Ti2PdAu in P4/mmm by DFT-r2SCAN → Weiss temperature 274 K
Pb3TiO5 in P21 by DFT-r2SCAN → √⟨u²⟩ per Cartesian component for Pb at 298 K 0.113 Å, √⟨u²⟩ per Cartesian component for Ti at 298 K 0.093 Å, √⟨u²⟩ per Cartesian component for O at 298 K 0.127 Å
Rb6AlS4 in P63mc by DFT-HSE06 → calculated direct gap E_g^dir 1.07 eV
SrCaPt4 in F-43m by DFT-r2SCAN → main component V_zz of the EFG tensor at Pt -26.3 ×10²¹ V/m², Pt-site field-gradient asymmetry parameter 0.00
Ba3SrZn2W2O12 in R3m, Al incorporated on the Zn sublattice, site 3a at 0 0 0.12, in the growth that favours it most by r2SCAN with HSE06 band edges (remark: further charges may be stable) → defect formation energy at mid-gap -0.75 eV
K2LiCdF6 in Fm-3m by DFT-HSE06 → maximum absolute local magnetic moment on Cd (atomic-sphere integration) 0.22 μB, maximum absolute local magnetic moment on F (atomic-sphere integration) 0.14 μB
TlPr(SO4)2 in R-3 by DFT-HSE06 (remark: 4f levels left out) → calculated band gap including spin-orbit coupling 6.25 eV, calculated spin-orbit-corrected direct band-gap energy 6.50 eV
NaLa2(CO3)3F in P-6m2, at 300 K by DFT-r2SCAN → heat-capacity-weighted anharmonic linewidth (% of frequency) 2.8